Q: What does HSE06 give for tetragonal MgRuSbO₆ (No. 102)?
A: The theoretical E_g (direct) is 1.90 eV.

Task: estimate the r²SCAN shifted to the HSE06 gap result for triclinic Ba₂ZnSc(BO₃)₃ (No. 2).
Answer: refractive index extrapolated to infinite wavelength 1.75, high-frequency dielectric constant ε_∞ 3.08, real refractive index (589 nm) 1.78, Δn(λ → ∞) 0.054, refractive-index anisotropy at 589 nm 0.058 and Abbe's number 53

Task: estimate the r²SCAN+rVV10 result for trigonal GaSiS₃ (No. 162).
Answer: mean Bader effective charge Q_B of Ga 1.33 e, mean Bader effective charge Q_B of Si 2.00 e and mean Bader effective charge Q_B of S -1.11 e

Q: What does r²SCAN+rVV10 give for LaMg8Sb6 (R-3)?
A: The lanthanum 5d occupation number per atom is 2.2, the lanthanum 4f occupation number per atom is 0.2, the occupied La 4f band center relative to the Fermi level is -2.36 eV, the antimony 5s occupation number per atom is 1.7, the occupied Sb 5s band center relative to the Fermi level is -10.14 eV and the antimony 5p occupation number per atom is 4.7.

Q: What does r²SCAN+rVV10 give for triclinic NaClO₄·2H₂O (No. 2)?
A: The linear pressure coefficient of E_g is 127 meV/GPa, the theoretical ∂E_g/∂(ln V) is -2.26 eV, the theoretical rate of change of the minimum vertical gap with the natural logarithm of volume is -2.70 eV and the hydrostatic bulk modulus is 17.8 GPa.

Q: What does r2SCAN give for orthorhombic Hf₄GeC₂ (No. 63)?
A: The V_zz(Ge) is 2.20 ×10²¹ V/m², the electric field gradient asymmetry η at the germanium nucleus is 0.81, the magnitude of the Ge quadrupole coupling constant is 10.4 MHz, the highest-frequency Ge NQR line is 1.64 MHz, the V_zz(C) is -0.58 ×10²¹ V/m² and the electric field gradient asymmetry η at the carbon nucleus is 0.04.

Q: What does r²SCAN+rVV10 give for NaCmCl4 (P-1)?
A: The size of the spin moment μ_S per curium atom with spin-orbit interaction included is 6.47 Bohr magnetons.

Q: What does r2SCAN give for tetragonal Cu₂MnGaS₄ (No. 121)?
A: The theoretical band gap of the insulating spin channel is 1.70 eV.